Relaxed structures from a DFT study of these cases:
- the Al-Cl pair (Al on Mo's site and Cl on Mo's site) in Mo (Im-3m); 108-site supercell
- Al on Mo's site in Mo (Im-3m); 108-site supercell
- Cl on Mo's site in Mo (Im-3m); 108-site supercell

They can include metastable forms, forms that only their symmetry keeps from distorting, and reference structures, such as a clean host or a free molecule. Many lattices were held, and may come from another functional. Learned potentials proposed many of the starting structures, and made any amorphous part.

A supercell with Cl in place of Mo (1 Cl and 107 Mo atoms), relaxed in r2SCAN:
108
Lattice="0 -9.4647 -9.4647 9.4647 -9.4647 0 -9.4647 -9.4647 0" pbc="T T T"
Mo -6.31 -18.929 -9.46
Mo 3.155 -18.929 -9.46
Cl -1.577 -23.662 -7.887
Mo 1.625 -23.662 -7.887
Mo -4.729 -20.51 -7.887
Mo -1.577 -20.459 -7.887
Mo 1.574 -20.51 -7.887
Mo 4.732 -20.506 -7.887
Mo -4.733 -17.352 -7.887
Mo -1.577 -17.353 -7.887
Mo 1.578 -17.352 -7.887
Mo 7.887 -17.399 -7.887
Mo -7.891 -17.348 -7.887
Mo 4.736 -17.348 -7.887
Mo -4.734 -14.197 -7.887
Mo -1.577 -14.197 -7.887
Mo 1.579 -14.197 -7.887
Mo 4.685 -14.197 -7.887
Mo -1.577 -11.041 -7.887
Mo 1.578 -11.042 -7.887
Mo 0.004 -22.08 -6.305
Mo -6.31 -18.929 -6.315
Mo -3.159 -18.923 -6.306
Mo 0.004 -18.923 -6.306
Mo 3.155 -18.929 -6.315
Mo -6.304 -15.778 -6.306
Mo -3.155 -15.774 -6.31
Mo 0 -15.774 -6.31
Mo 3.149 -15.778 -6.306
Mo 6.305 -15.779 -6.305
Mo -6.304 -12.616 -6.306
Mo -3.155 -12.62 -6.31
Mo 0 -12.62 -6.31
Mo 3.149 -12.616 -6.306
Mo 6.305 -12.615 -6.305
Mo -3.159 -9.471 -6.306
Mo 0.004 -9.471 -6.306
Mo 0.004 -6.314 -6.305
Mo -1.577 -20.51 -4.736
Mo 1.568 -20.516 -4.742
Mo -4.741 -17.361 -4.723
Mo -1.577 -17.352 -4.732
Mo 1.586 -17.361 -4.723
Mo 4.742 -17.343 -4.742
Mo -7.891 -14.197 -4.736
Mo -4.733 -14.197 -4.732
Mo -1.577 -14.197 -4.731
Mo 1.578 -14.197 -4.732
Mo 4.736 -14.197 -4.736
Mo 7.887 -14.197 -4.685
Mo 4.742 -11.052 -4.742
Mo -4.741 -11.033 -4.723
Mo -1.577 -11.042 -4.732
Mo 1.586 -11.033 -4.723
Mo -1.577 -7.884 -4.736
Mo 1.568 -7.878 -4.742
Mo -3.15 -18.929 -3.155
Mo -0.005 -18.929 -3.155
Mo -6.31 -15.769 -3.155
Mo -3.159 -15.778 -3.161
Mo 0.004 -15.778 -3.161
Mo 3.155 -15.769 -3.155
Mo -6.31 -12.625 -3.155
Mo -3.159 -12.616 -3.161
Mo 0.004 -12.616 -3.161
Mo 3.155 -12.625 -3.155
Mo -6.31 -9.465 -3.155
Mo -3.15 -9.465 -3.155
Mo -0.005 -9.465 -3.155
Mo 3.155 -9.465 -3.155
Mo 6.306 -12.616 -3.149
Mo -3.159 -6.314 -3.149
Mo 0.004 -6.314 -3.149
Mo 0.004 -3.151 -3.149
Mo -1.577 -17.348 -1.574
Mo 1.568 -17.343 -1.568
Mo -4.729 -14.197 -1.574
Mo -1.577 -14.197 -1.625
Mo 1.574 -14.197 -1.574
Mo 4.732 -14.197 -1.578
Mo -4.723 -11.052 -1.568
Mo 1.568 -11.052 -1.568
Mo -7.878 -11.033 -1.586
Mo -1.577 -11.046 -1.574
Mo 4.723 -11.033 -1.586
Mo 7.887 -11.042 -1.578
Mo -4.741 -7.896 -1.586
Mo -1.577 -7.888 -1.578
Mo 1.586 -7.896 -1.586
Mo 4.742 -7.878 -1.568
Mo -1.577 -4.732 -1.579
Mo 1.578 -4.732 -1.578
Mo 0.004 -15.779 -0.004
Mo -3.159 -12.615 -0.004
Mo 0.004 -12.615 -0.004
Mo 3.161 -12.616 -0.004
Mo -3.159 -9.459 -0.004
Mo 0.004 -9.459 -0.004
Mo 6.306 -9.471 -0.004
Mo -6.304 -6.314 -0.004
Mo -3.155 -6.31 0
Mo 0 -6.31 0
Mo 3.149 -6.314 -0.004
Mo 6.305 -6.314 -0.004
Mo -3.155 -3.155 0
Mo 0 -3.155 0
Mo 3.149 -3.151 -0.004
Mo 0.004 -0.006 -0.004

A supercell with Cl in place of Mo (1 Cl and 107 Mo atoms), relaxed in r2SCAN:
108
Lattice="0 -9.4647 -9.4647 9.4647 -9.4647 0 -9.4647 -9.4647 0" pbc="T T T"
Mo -6.307 -18.93 -9.461
Mo 3.152 -18.93 -9.461
Mo -3.153 -12.619 -9.462
Mo -0.002 -12.619 -9.462
Cl -1.577 -24.066 -7.887
Mo 1.624 -23.633 -7.887
Mo -4.729 -20.508 -7.887
Mo -1.577 -20.514 -7.887
Mo 1.574 -20.508 -7.887
Mo 4.733 -20.507 -7.887
Mo -4.731 -17.353 -7.887
Mo -1.577 -17.359 -7.887
Mo 1.576 -17.353 -7.887
Mo 7.887 -17.434 -7.887
Mo -7.884 -17.349 -7.887
Mo 4.73 -17.349 -7.887
Mo -4.73 -14.201 -7.887
Mo -1.577 -14.2 -7.887
Mo 1.575 -14.201 -7.887
Mo 4.686 -14.169 -7.887
Mo -1.577 -11.046 -7.887
Mo 1.577 -11.042 -7.887
Mo 0.019 -22.079 -6.291
Mo -6.307 -18.93 -6.314
Mo -3.154 -18.927 -6.311
Mo -0.001 -18.927 -6.311
Mo 3.152 -18.93 -6.314
Mo -9.464 -15.771 -6.309
Mo -6.31 -15.778 -6.306
Mo -3.156 -15.775 -6.309
Mo 0.001 -15.775 -6.309
Mo 3.155 -15.778 -6.306
Mo 6.309 -15.771 -6.309
Mo -6.296 -12.616 -6.306
Mo -3.153 -12.619 -6.312
Mo -0.002 -12.619 -6.312
Mo 3.141 -12.616 -6.306
Mo 6.291 -12.614 -6.291
Mo -3.161 -9.469 -6.304
Mo 0.006 -9.469 -6.304
Mo -1.577 -20.508 -4.736
Mo 1.564 -20.518 -4.746
Mo -4.738 -17.363 -4.727
Mo -1.577 -17.353 -4.734
Mo 1.583 -17.363 -4.727
Mo 4.733 -17.346 -4.733
Mo -7.891 -14.196 -4.736
Mo -4.733 -14.201 -4.732
Mo -1.577 -14.201 -4.735
Mo 1.578 -14.201 -4.732
Mo 4.736 -14.196 -4.736
Mo 7.887 -14.169 -4.686
Mo 4.746 -11.054 -4.746
Mo -4.742 -11.036 -4.723
Mo -1.577 -11.042 -4.733
Mo 1.587 -11.036 -4.723
Mo -1.577 -7.884 -4.73
Mo 1.577 -7.881 -4.733
Mo -3.151 -18.93 -3.158
Mo -0.004 -18.93 -3.158
Mo 3.155 -18.927 -3.155
Mo -6.31 -15.766 -3.155
Mo -3.158 -15.778 -3.155
Mo 0.003 -15.778 -3.155
Mo 3.155 -15.766 -3.155
Mo -6.31 -12.619 -3.155
Mo -3.158 -12.616 -3.169
Mo 0.004 -12.616 -3.169
Mo 3.155 -12.619 -3.155
Mo -3.151 -9.465 -3.152
Mo -0.004 -9.465 -3.152
Mo 3.155 -9.463 -3.155
Mo -3.158 -6.314 -3.155
Mo 0.003 -6.314 -3.155
Mo 6.306 -12.616 -3.141
Mo 0.004 -3.151 -3.141
Mo -1.577 -17.349 -1.58
Mo 1.577 -17.346 -1.577
Mo -4.729 -14.196 -1.574
Mo -1.577 -14.169 -1.624
Mo 1.574 -14.196 -1.574
Mo 4.732 -14.201 -1.578
Mo -4.719 -11.054 -1.564
Mo 1.564 -11.054 -1.564
Mo -7.878 -11.036 -1.587
Mo -1.577 -11.043 -1.574
Mo 4.723 -11.036 -1.587
Mo 7.887 -11.042 -1.577
Mo -4.738 -7.898 -1.583
Mo -1.577 -7.889 -1.576
Mo 1.583 -7.898 -1.583
Mo 4.733 -7.881 -1.577
Mo -1.577 -4.736 -1.575
Mo 1.578 -4.736 -1.578
Mo -3.156 -15.771 -0.001
Mo 0.001 -15.771 -0.001
Mo -3.174 -12.614 -0.019
Mo 0.019 -12.614 -0.019
Mo 3.169 -12.616 -0.004
Mo -9.459 -9.469 -0.006
Mo -3.154 -9.462 0.001
Mo -0.001 -9.462 0.001
Mo 6.304 -9.469 -0.006
Mo -6.31 -6.314 -0.003
Mo -3.156 -6.31 -0.001
Mo 0.001 -6.31 -0.001
Mo 3.155 -6.314 -0.003
Mo 3.141 -3.151 -0.004

A supercell with Al in place of Mo and Cl in place of Mo (1 Al, 1 Cl and 106 Mo atoms), relaxed in r2SCAN:
108
Lattice="0 -9.4647 -9.4647 9.4647 -9.4647 0 -9.4647 -9.4647 0" pbc="T T T"
Mo 3.149 -22.087 -9.462
Mo 6.324 -18.916 -9.451
Mo 0.002 -15.773 -9.462
Mo 3.153 -15.773 -9.462
Mo 0 -9.461 -9.462
Al -1.586 -23.668 -7.881
Mo 1.542 -23.656 -7.893
Mo -4.737 -20.504 -7.884
Mo -1.584 -20.535 -7.891
Mo 1.584 -20.501 -7.89
Mo 4.734 -20.505 -7.882
Mo -7.887 -17.366 -7.888
Mo -4.728 -17.357 -7.892
Mo -1.578 -17.361 -7.885
Mo 1.578 -17.353 -7.886
Mo 4.725 -17.354 -7.885
Mo 7.886 -17.338 -7.901
Mo -4.733 -14.192 -7.892
Mo -1.577 -14.2 -7.884
Mo 1.588 -14.197 -7.887
Mo 4.77 -14.197 -7.887
Mo -1.581 -11.048 -7.89
Mo 1.583 -11.046 -7.89
Mo 3.155 -22.079 -6.31
Mo -0.011 -22.011 -6.293
Mo -3.156 -18.925 -6.311
Mo 0.003 -18.922 -6.309
Mo 3.154 -18.928 -6.315
Cl -8.977 -15.81 -6.274
Mo -6.231 -15.769 -6.316
Mo -3.151 -15.773 -6.311
Mo 0.003 -15.774 -6.31
Mo 3.155 -15.775 -6.309
Mo 6.292 -15.796 -6.288
Mo -3.155 -12.62 -6.312
Mo 0.002 -12.623 -6.311
Mo 3.153 -12.623 -6.311
Mo 6.296 -12.607 -6.302
Mo -3.154 -9.464 -6.31
Mo -0.033 -9.514 -6.314
Mo 3.156 -9.473 -6.313
Mo -1.58 -20.49 -4.726
Mo 1.58 -20.507 -4.731
Mo -4.728 -17.362 -4.723
Mo -1.578 -17.351 -4.734
Mo 1.581 -17.357 -4.728
Mo 4.73 -17.35 -4.735
Mo -7.887 -14.197 -4.718
Mo -4.728 -14.193 -4.727
Mo -1.578 -14.199 -4.724
Mo 1.578 -14.198 -4.731
Mo 4.725 -14.199 -4.731
Mo 7.886 -14.183 -4.747
Mo -1.58 -11.057 -4.728
Mo -4.733 -11.037 -4.732
Mo 1.587 -11.045 -4.724
Mo 4.737 -11.049 -4.734
Mo -1.573 -7.906 -4.714
Mo 1.568 -7.897 -4.723
Mo -0.002 -18.929 -3.155
Mo -3.156 -15.774 -3.159
Mo 0.003 -15.775 -3.162
Mo 3.154 -15.769 -3.157
Mo -6.313 -12.618 -3.154
Mo -3.16 -12.611 -3.157
Mo 0.003 -12.62 -3.156
Mo 3.164 -12.618 -3.151
Mo 6.324 -12.634 -3.168
Mo -6.301 -9.468 -3.152
Mo -3.142 -9.452 -3.168
Mo -0.001 -9.465 -3.155
Mo 3.152 -9.465 -3.155
Mo -3.154 -6.309 -3.155
Mo 0 -3.158 -3.159
Mo 6.307 -9.473 -3.146
Mo -0.033 -6.306 -3.106
Mo 3.156 -6.307 -3.147
Mo -1.58 -17.358 -1.595
Mo 1.58 -17.353 -1.577
Mo -4.737 -14.2 -1.581
Mo 1.584 -14.194 -1.583
Mo 4.734 -14.203 -1.58
Mo -7.89 -11.04 -1.58
Mo -4.727 -11.049 -1.571
Mo -1.579 -11.036 -1.583
Mo 1.569 -11.047 -1.572
Mo 4.728 -11.04 -1.58
Mo 7.888 -11.044 -1.576
Mo -4.733 -7.888 -1.583
Mo -1.58 -7.892 -1.562
Mo 1.587 -7.896 -1.575
Mo 4.737 -7.885 -1.57
Mo -1.581 -4.729 -1.571
Mo 1.583 -4.729 -1.574
Mo -1.584 -14.193 -1.549
Mo -0.011 -15.791 -0.074
Mo 3.155 -15.774 -0.005
Mo -6.308 -12.615 -0.005
Mo -3.172 -12.599 -0.021
Mo 0.007 -12.612 -0.008
Mo 6.302 -12.609 -0.011
Mo -6.313 -9.466 -0.002
Mo -3.16 -9.463 -0.009
Mo 0.003 -9.463 0
Mo 3.164 -9.469 -0.001
Mo -3.155 -6.307 0
Mo 6.296 -6.318 -0.013
Mo 0.002 -3.152 -0.003

A supercell with Al in place of Mo and Cl in place of Mo (1 Al, 1 Cl and 106 Mo atoms), relaxed in r2SCAN:
108
Lattice="0 -9.4647 -9.4647 9.4647 -9.4647 0 -9.4647 -9.4647 0" pbc="T T T"
Mo 3.162 -22.087 -9.462
Mo 0.001 -18.924 -9.46
Mo -6.302 -15.772 -9.462
Mo -0.003 -15.773 -9.463
Mo -0.003 -12.621 -9.463
Mo 0.001 -9.47 -9.46
Al -1.435 -23.662 -7.887
Mo 1.55 -23.662 -7.887
Mo -4.766 -20.466 -7.887
Mo -1.579 -20.547 -7.887
Mo 1.583 -20.503 -7.887
Mo 4.735 -20.506 -7.887
Mo -7.882 -17.355 -7.887
Mo -4.729 -17.353 -7.887
Mo -1.578 -17.365 -7.887
Mo 4.698 -17.392 -7.887
Mo 1.576 -17.348 -7.887
Mo 7.886 -17.311 -7.887
Mo -4.738 -14.197 -7.887
Mo -1.572 -14.197 -7.887
Mo 1.579 -14.197 -7.887
Cl 5.18 -14.197 -7.887
Mo -1.578 -11.029 -7.887
Mo 1.576 -11.046 -7.887
Mo 0.027 -22.059 -6.284
Mo -6.313 -18.914 -6.309
Mo -3.149 -18.929 -6.306
Mo 0.001 -18.924 -6.315
Mo 3.152 -18.945 -6.309
Mo -6.302 -15.772 -6.312
Mo -3.151 -15.775 -6.309
Mo -0.003 -15.773 -6.311
Mo 3.152 -15.792 -6.292
Mo 6.278 -15.79 -6.294
Mo -6.302 -12.622 -6.312
Mo -3.151 -12.619 -6.309
Mo -0.003 -12.621 -6.311
Mo 3.152 -12.602 -6.292
Mo 6.278 -12.604 -6.294
Mo -3.149 -9.465 -6.306
Mo 0.001 -9.47 -6.315
Mo 0.027 -6.335 -6.284
Mo 7.886 -14.197 -4.773
Mo -1.58 -20.507 -4.733
Mo 1.576 -20.5 -4.725
Mo -4.729 -17.355 -4.729
Mo -1.567 -17.357 -4.727
Mo 1.59 -17.344 -4.741
Mo 4.737 -17.346 -4.738
Mo -7.882 -14.197 -4.729
Mo -4.729 -14.197 -4.732
Mo -1.578 -14.197 -4.72
Mo 1.576 -14.197 -4.736
Mo 4.698 -14.197 -4.692
Mo 1.59 -11.05 -4.741
Mo -4.729 -11.039 -4.729
Mo -1.567 -11.037 -4.727
Mo 4.737 -11.048 -4.738
Mo -1.58 -7.887 -4.733
Mo 1.576 -7.894 -4.725
Mo -0.001 -18.929 -3.155
Mo -6.313 -15.775 -3.17
Mo -3.149 -15.778 -3.155
Mo 0.001 -15.769 -3.16
Mo -6.313 -12.619 -3.17
Mo -3.149 -12.616 -3.155
Mo 0.001 -12.625 -3.16
Mo 6.316 -12.616 -3.155
Mo -6.308 -9.465 -3.155
Mo -3.156 -9.465 -3.155
Mo -0.001 -9.465 -3.155
Mo 3.157 -9.465 -3.155
Mo 6.309 -9.465 -3.155
Mo -3.149 -6.313 -3.155
Mo 3.152 -15.775 -3.139
Mo 3.152 -12.619 -3.139
Mo 0.001 -6.305 -3.149
Mo 0.001 -3.16 -3.149
Mo -1.58 -17.352 -1.577
Mo 1.576 -17.359 -1.585
Mo -4.766 -14.197 -1.618
Mo 1.583 -14.197 -1.581
Mo 4.735 -14.197 -1.578
Mo -7.875 -11.05 -1.569
Mo -4.728 -11.048 -1.572
Mo -1.58 -11.042 -1.577
Mo 1.576 -11.035 -1.585
Mo 4.735 -11.039 -1.581
Mo 7.898 -11.037 -1.583
Mo -4.729 -7.89 -1.581
Mo -1.567 -7.892 -1.583
Mo 1.59 -7.879 -1.569
Mo 4.737 -7.882 -1.572
Mo -1.578 -4.732 -1.59
Mo 1.576 -4.732 -1.574
Mo -1.579 -14.197 -1.537
Mo 0.027 -15.8 -0.026
Mo -6.313 -12.602 -0.017
Mo -3.187 -12.604 -0.016
Mo 0.027 -12.594 -0.026
Mo -3.149 -9.464 -0.003
Mo 3.152 -9.48 -0.001
Mo 6.316 -9.465 -0.003
Mo -6.313 -9.449 -0.001
Mo -3.151 -6.31 -0.001
Mo 3.152 -6.327 -0.017
Mo 6.278 -6.326 -0.016
Mo -3.151 -3.154 -0.001

A supercell with Al in place of Mo and Cl in place of Mo (1 Al, 1 Cl and 106 Mo atoms), relaxed in r2SCAN:
108
Lattice="0 -9.4647 -9.4647 9.4647 -9.4647 0 -9.4647 -9.4647 0" pbc="T T T"
Mo -6.31 -18.928 -9.461
Mo -0.004 -18.928 -9.462
Mo -6.308 -15.776 -9.461
Mo -0.004 -15.776 -9.464
Mo -0.001 -12.624 -9.461
Al -1.584 -23.664 -7.887
Mo 1.54 -23.664 -7.887
Mo 4.704 -20.551 -7.887
Mo -4.734 -20.502 -7.887
Mo -1.58 -20.548 -7.887
Mo 1.582 -20.501 -7.887
Mo -7.877 -17.356 -7.887
Mo -4.727 -17.351 -7.887
Mo -1.569 -17.362 -7.887
Mo 1.59 -17.353 -7.887
Cl 5.171 -17.343 -7.887
Mo 7.974 -17.313 -7.887
Mo -4.739 -14.199 -7.887
Mo -1.577 -14.199 -7.887
Mo 1.587 -14.199 -7.887
Mo 4.737 -14.15 -7.887
Mo -1.579 -11.036 -7.887
Mo 1.576 -11.042 -7.887
Mo 0.017 -22.067 -6.295
Mo 3.148 -18.95 -6.293
Mo -6.31 -18.928 -6.314
Mo -3.154 -18.928 -6.31
Mo -0.004 -18.928 -6.312
Mo 6.305 -18.93 -6.308
Mo -6.308 -15.776 -6.313
Mo -3.154 -15.774 -6.309
Mo -0.004 -15.776 -6.311
Mo 3.146 -15.756 -6.292
Mo 6.281 -15.791 -6.287
Mo -6.311 -12.635 -6.307
Mo -3.15 -12.619 -6.306
Mo -0.001 -12.624 -6.314
Mo 3.149 -12.607 -6.306
Mo 6.296 -12.602 -6.29
Mo 0.002 -9.472 -6.304
Mo 0.021 -6.322 -6.289
Mo 7.883 -14.196 -4.771
Mo -1.568 -20.507 -4.725
Mo 1.586 -20.497 -4.749
Mo -4.733 -17.355 -4.733
Mo -1.577 -17.352 -4.734
Mo 1.582 -17.355 -4.732
Mo 4.706 -17.347 -4.687
Mo -7.888 -14.188 -4.721
Mo -4.727 -14.196 -4.732
Mo -1.566 -14.192 -4.718
Mo 1.588 -14.208 -4.744
Mo 4.728 -14.199 -4.732
Mo -4.736 -11.035 -4.733
Mo -1.581 -11.043 -4.731
Mo 1.575 -11.048 -4.72
Mo 4.739 -11.046 -4.734
Mo -1.58 -7.89 -4.725
Mo 1.574 -7.884 -4.736
Mo -3.148 -18.932 -3.156
Mo -0.002 -18.926 -3.158
Mo -6.313 -15.768 -3.17
Mo -3.15 -15.77 -3.155
Mo 0 -15.777 -3.158
Mo -6.311 -12.622 -3.155
Mo -3.162 -12.62 -3.156
Mo -0.003 -12.621 -3.157
Mo 3.153 -12.622 -3.154
Mo 6.303 -12.62 -3.154
Mo -3.148 -9.467 -3.154
Mo -0.002 -9.461 -3.151
Mo 3.152 -9.469 -3.168
Mo -3.15 -6.306 -3.155
Mo 0 -6.313 -3.151
Mo -0.003 -3.156 -3.152
Mo 3.152 -15.768 -3.14
Mo -6.313 -9.469 -3.141
Mo -1.58 -17.355 -1.584
Mo 1.574 -17.349 -1.574
Mo -4.737 -14.199 -1.578
Mo 1.577 -14.188 -1.589
Mo 4.737 -14.196 -1.577
Mo -7.889 -11.048 -1.59
Mo -4.726 -11.046 -1.576
Mo -1.568 -11.043 -1.584
Mo 1.586 -11.032 -1.561
Mo 4.728 -11.035 -1.577
Mo 7.884 -11.043 -1.578
Mo -4.733 -7.89 -1.576
Mo -1.577 -7.887 -1.576
Mo 1.582 -7.89 -1.577
Mo 4.706 -7.882 -1.623
Mo -1.566 -4.727 -1.592
Mo 1.588 -4.743 -1.566
Mo -1.582 -14.196 -1.538
Mo 0.021 -15.787 -0.02
Mo -6.316 -12.607 -0.004
Mo -3.169 -12.602 -0.02
Mo 0.017 -12.602 -0.015
Mo 3.154 -12.635 -0.003
Mo -3.154 -9.464 0
Mo 3.148 -9.486 -0.016
Mo 6.305 -9.465 -0.002
Mo -3.154 -6.309 -0.001
Mo 3.146 -6.291 -0.018
Mo 6.281 -6.326 -0.023
Mo -3.15 -3.154 -0.003
Mo 0.002 -0.007 -0.005

A supercell with Al in place of Mo and Cl in place of Mo (1 Al, 1 Cl and 106 Mo atoms), relaxed in r2SCAN:
108
Lattice="0 -9.4647 -9.4647 9.4647 -9.4647 0 -9.4647 -9.4647 0" pbc="T T T"
Mo 3.156 -22.09 -9.462
Mo 3.146 -18.925 -9.453
Mo -6.312 -15.785 -9.459
Mo 0.005 -15.786 -9.459
Mo 0.001 -12.626 -9.463
Mo 0.009 -9.464 -9.456
Mo -3.163 -22.042 -9.434
Al -1.571 -23.672 -7.881
Mo 1.536 -23.654 -7.888
Mo -4.738 -20.501 -7.873
Mo -1.574 -20.542 -7.872
Mo 1.581 -20.503 -7.887
Mo 4.729 -20.503 -7.904
Mo -7.885 -17.353 -7.887
Mo -4.728 -17.352 -7.89
Mo -1.581 -17.362 -7.89
Mo 1.578 -17.35 -7.888
Mo 4.734 -17.356 -7.885
Mo 7.884 -17.311 -7.886
Mo -4.746 -14.202 -7.889
Mo -1.574 -14.202 -7.889
Mo 1.588 -14.19 -7.887
Mo 4.769 -14.202 -7.886
Mo -1.573 -11.028 -7.905
Mo 1.578 -11.042 -7.887
Mo -3.153 -12.589 -6.354
Mo 0.017 -22.071 -6.29
Mo -6.319 -18.923 -6.322
Mo -3.153 -18.926 -6.309
Mo 0.009 -18.921 -6.32
Mo 3.17 -18.942 -6.3
Mo -6.307 -15.771 -6.311
Mo -3.154 -15.771 -6.313
Mo -0.002 -15.768 -6.31
Mo 3.148 -15.786 -6.315
Mo 6.292 -15.794 -6.289
Mo -6.304 -12.62 -6.308
Mo -0.002 -12.619 -6.307
Mo 3.154 -12.626 -6.311
Mo 6.29 -12.604 -6.29
Mo -3.153 -9.467 -6.308
Mo -0.011 -9.477 -6.3
Mo 0.023 -6.337 -6.294
Mo 7.887 -14.197 -4.772
Mo -4.759 -11.028 -4.75
Mo -1.558 -11.029 -4.759
Mo -1.58 -20.502 -4.727
Mo 1.559 -20.506 -4.739
Mo -4.741 -17.358 -4.734
Mo -1.572 -17.356 -4.739
Mo 1.583 -17.355 -4.726
Mo 4.735 -17.346 -4.733
Mo -7.884 -14.201 -4.732
Mo -4.737 -14.19 -4.737
Mo -1.575 -14.191 -4.728
Mo 1.577 -14.201 -4.737
Mo 4.726 -14.199 -4.729
Mo 1.595 -11.036 -4.733
Mo 4.737 -11.045 -4.733
Mo -1.578 -7.887 -4.727
Mo 1.572 -7.885 -4.731
Mo -0.003 -18.929 -3.155
Mo -3.152 -15.851 -3.157
Mo -6.312 -15.768 -3.154
Mo 0 -15.769 -3.159
Mo 3.154 -15.772 -3.155
Mo -6.357 -12.594 -3.155
Mo 0.04 -12.591 -3.157
Mo 3.154 -12.626 -3.155
Mo 6.308 -12.624 -3.153
Mo -6.306 -9.466 -3.155
Mo -3.149 -9.475 -3.154
Mo -0.006 -9.466 -3.155
Mo 3.156 -9.464 -3.155
Mo 6.313 -9.468 -3.155
Mo -3.155 -6.317 -3.151
Mo -0.001 -6.31 -3.153
Mo -0.003 -3.159 -3.152
Cl -3.174 -13.029 -3.14
Mo -1.57 -17.357 -1.578
Mo 1.575 -17.349 -1.577
Mo -4.732 -14.188 -1.579
Mo 1.579 -14.202 -1.579
Mo 4.73 -14.199 -1.577
Mo -7.899 -11.035 -1.576
Mo -4.751 -11.037 -1.552
Mo -1.564 -11.034 -1.564
Mo 1.587 -11.043 -1.569
Mo 4.73 -11.04 -1.584
Mo 7.886 -11.042 -1.581
Mo -4.736 -7.888 -1.581
Mo -1.577 -7.884 -1.578
Mo 1.578 -7.892 -1.585
Mo 4.731 -7.887 -1.568
Mo -1.577 -4.732 -1.588
Mo 1.579 -4.738 -1.573
Mo -1.574 -14.188 -1.53
Mo 0.017 -15.79 -0.018
Mo -6.306 -12.62 -0.001
Mo 0.011 -12.606 -0.016
Mo -6.298 -9.476 -0.009
Mo -3.153 -9.465 -0.002
Mo -0.012 -9.476 -0.013
Mo 6.311 -9.467 -0.002
Mo -3.154 -6.312 0
Mo 3.154 -6.308 0.001
Mo 6.296 -6.324 -0.013
Mo -3.155 -3.159 -0.001

A supercell with Al in place of Mo and Cl in place of Mo (1 Al, 1 Cl and 106 Mo atoms), relaxed in r2SCAN:
108
Lattice="0 -9.4647 -9.4647 9.4647 -9.4647 0 -9.4647 -9.4647 0" pbc="T T T"
Mo 3.172 -22.081 -9.461
Mo -6.308 -18.93 -9.463
Mo 3.153 -18.93 -9.463
Mo 6.304 -18.932 -9.458
Mo -6.308 -15.779 -9.459
Mo -3.155 -15.773 -9.462
Mo 0.001 -15.773 -9.462
Mo 3.153 -15.779 -9.459
Mo 3.137 -12.616 -9.461
Mo 0.005 -9.468 -9.458
Mo 1.532 -23.662 -7.889
Mo -1.577 -20.561 -7.888
Mo -4.725 -20.514 -7.902
Mo 1.57 -20.514 -7.902
Mo 4.725 -20.504 -7.879
Mo -7.882 -17.354 -7.884
Mo -4.735 -17.362 -7.883
Mo -1.577 -17.367 -7.889
Mo 1.58 -17.362 -7.883
Mo 4.727 -17.354 -7.884
Mo 7.887 -17.315 -7.882
Mo -4.744 -14.203 -7.887
Mo -1.577 -14.201 -7.89
Mo 1.589 -14.203 -7.887
Mo 4.777 -14.197 -7.889
Mo -1.577 -11.032 -7.889
Mo 1.585 -11.039 -7.879
Al -1.577 -23.639 -7.824
Mo 0.021 -22.067 -6.278
Mo -3.151 -18.929 -6.312
Mo -0.004 -18.929 -6.312
Mo 3.154 -18.929 -6.309
Mo -6.307 -15.766 -6.309
Mo -3.157 -15.779 -6.309
Mo 0.002 -15.779 -6.309
Mo 3.152 -15.766 -6.309
Mo 6.289 -15.797 -6.29
Mo -6.307 -12.619 -6.311
Mo -3.158 -12.617 -6.325
Mo 0.003 -12.617 -6.325
Mo 3.153 -12.619 -6.311
Mo 6.289 -12.602 -6.278
Mo -3.151 -9.468 -6.307
Mo -0.004 -9.468 -6.307
Mo 3.156 -9.464 -6.309
Mo 0.02 -6.333 -6.29
Mo -1.577 -14.165 -4.779
Mo 7.887 -14.2 -4.768
Mo -1.577 -20.503 -4.726
Mo 1.585 -20.502 -4.739
Mo -4.736 -17.35 -4.731
Mo 1.581 -17.35 -4.731
Mo 4.729 -17.36 -4.733
Mo -1.577 -17.347 -4.733
Mo -7.883 -14.201 -4.728
Mo -4.729 -14.195 -4.73
Mo 1.574 -14.195 -4.73
Mo 4.728 -14.201 -4.728
Mo -4.724 -11.048 -4.721
Mo -1.577 -11.042 -4.733
Mo 1.57 -11.048 -4.721
Mo 4.725 -11.037 -4.739
Mo -1.577 -7.891 -4.726
Mo 1.581 -7.895 -4.733
Mo 0.002 -18.935 -3.159
Mo -3.16 -15.766 -3.151
Mo 0.005 -15.766 -3.151
Mo 3.156 -15.776 -3.157
Mo -6.327 -12.619 -3.158
Mo -3.174 -12.612 -3.172
Mo 0.019 -12.612 -3.172
Mo 3.172 -12.619 -3.158
Mo -6.307 -9.466 -3.15
Mo -3.151 -9.46 -3.153
Mo -0.004 -9.46 -3.153
Mo 3.152 -9.466 -3.15
Mo 6.308 -9.47 -3.159
Mo 3.154 -6.311 -3.157
Mo 6.313 -12.621 -3.15
Mo -3.155 -6.31 -3.15
Mo 0 -6.31 -3.15
Mo -0.004 -3.156 -3.15
Mo -1.577 -17.431 -1.577
Mo 1.58 -17.345 -1.573
Mo -4.773 -14.16 -1.581
Mo 1.618 -14.16 -1.581
Mo 4.733 -14.2 -1.577
Mo -1.577 -11.062 -1.583
Mo -7.888 -11.039 -1.579
Mo -4.729 -11.039 -1.576
Mo 1.574 -11.039 -1.576
Mo 4.733 -11.039 -1.579
Mo 7.887 -11.045 -1.577
Mo -4.733 -7.888 -1.578
Mo -1.577 -7.898 -1.578
Mo 1.578 -7.888 -1.578
Mo 4.729 -7.88 -1.573
Mo -1.577 -4.738 -1.589
Mo 1.577 -4.735 -1.577
Cl -1.577 -14.66 -1.548
Mo 0.024 -15.786 -0.015
Mo -3.204 -12.584 -0.001
Mo 0.049 -12.584 -0.001
Mo -3.153 -9.458 0
Mo -0.002 -9.458 0
Mo 6.286 -6.321 -0.015
Mo -3.152 -3.154 -0.001
Mo -0.003 -3.154 -0.001
